[DFT (PBEsol)] Ti3TaAl2N2 (P3m1), C_N (next to 3 Ta and 3 Ti), 1/8 substitution: DOS within ~0.4 eV of E_F = 0.411 states/eV per atom
[rVV10] TaW3Se6Te2 (P3m1), As_Te (next to 3 Ta), 1/6 substitution: DOS within ~0.4 eV of E_F = 0.283 states/eV per atom
[DFT (PBEsol)] YPt2Cu2 (I4/mmm): DOS within ~0.4 eV of E_F = 0.352 states/eV per atom
[HSE06 hybrid DFT] TaRh4Al5 (P4/mmm): DOS within ~0.4 eV of E_F = 0.225 states/eV per atom
[HSE06 hybrid DFT] In3SnBi (C2/m), Ga_In (next to 3 Bi, 6 In and 3 Sn), 1/18 substitution (remark: doubtful): DOS within ~0.4 eV of E_F = 0.389 states/eV per atom
[r2SCAN meta-GGA] Au4Al3 (I4/mmm): DOS within ~0.4 eV of E_F = 0.180 states/eV per atom
[HISS] ZrCd (P4/nmm), neutral Cd_Zr, 36-atom host supercell: DOS within ~0.4 eV of E_F = 0.522 states/eV per atom
[r²SCAN+rVV10] HfNb2Cr2N5 (R3m) (remark: doubtful: the cells may differ in a second way, such as a distortion that only some of them made, so their differences needn't come from the stated change): DOS within ~0.4 eV of E_F = 0.374 states/eV per atom, spin polarisation of the electronic states near the Fermi level = 12.85 %
[DFT (PBEsol)] RuFeSi (Cmcm), Co_Fe, 25% Co doping: DOS within ~0.4 eV of E_F = 0.912 states/eV per atom, spin polarisation of the electronic states near the Fermi level = -21.25 %, cell spin magnetic moment = 7.341 μ_B, maximum local spin moment = 1.903 μ_B
[HISS] BaRuIn3 (R-3m), Pt_Ru, 1/7 substitution: DOS within ~0.4 eV of E_F = 0.442 states/eV per atom
[r2SCAN meta-GGA] BaNi2P4 (I4/mmm) (remark: doubtful: the k-mesh, or the interpolation on it, may be too coarse): DOS within ~0.4 eV of E_F = 0.351 states/eV per atom
[vdW-DF-cx] Sr6PtBi2 (P-62m): DOS within ~0.4 eV of E_F = 0.626 states/eV per atom
[r2SCAN meta-GGA] CoFe (Pm-3m), Rh_Fe, 1/16 substitution: DOS within ~0.4 eV of E_F = 0.458 states/eV per atom, spin polarisation of the electronic states near the Fermi level = -44.87 %, cell spin magnetic moment = 73.61 μ_B, maximum local spin moment = 2.999 μ_B
[DFT-LDA] CuF3 (Im-3): DOS within ~0.4 eV of E_F = 0.489 states/eV per atom
[HSEsol] Nb2W2Mo3C7 (P3m1), Ag_Mo (site 2 of 3), 11.1% Ag doping: DOS within ~0.4 eV of E_F = 0.259 states/eV per atom
[r2SCAN meta-GGA] Ni2Ag2Cu2Al9 (P3m1), Mg substituting for Cu (site 2 of 2), 1 in 6: DOS within ~0.4 eV of E_F = 0.235 states/eV per atom
[MS-PBEl] B1 HfN: DOS within ~0.4 eV of E_F = 0.291 states/eV per atom
[HSE06 hybrid DFT] Pd2CuSn (P4/mmm), neutral Cu vacancy, 32-atom cell: DOS within ~0.4 eV of E_F = 0.278 states/eV per atom
[GFN1-xTB (tight binding)] SnGe9 (I-4m2), neutral Ge vacancy (site 1 of 5), 30-atom cell: DOS within ~0.4 eV of E_F = 0.291 states/eV per atom
[rMS-RPBEl] CaLa3Pt2 (Pmc2_1), neutral La_Ca, 24-atom host supercell: DOS within ~0.4 eV of E_F = 0.950 states/eV per atom
[HSE12] Hf5Al11 (P4mm): DOS within ~0.4 eV of E_F = 0.271 states/eV per atom
[r²SCAN+rVV10+SOC] NiAu5Cu6 (Cmmm), neutral Au vacancy (site 2 of 3), 36-atom cell: DOS within ~0.4 eV of E_F = 0.360 states/eV per atom
[r²SCAN+SOC] Ti4C2SbP (P-6m2), Pb substituting for Sb, 1 in 4: DOS within ~0.4 eV of E_F = 0.449 states/eV per atom
[r2SCAN meta-GGA] Pt3In8Ga (Pm-3m), neutral In_Pt, 24-atom host supercell: DOS within ~0.4 eV of E_F = 0.293 states/eV per atom